- LiAg (R-3m), (10-10) surface, 5.1 Å film: PBEsol electronic DOS in a window of about ±0.2 eV centered on the Fermi energy 0.361 states/eV per atom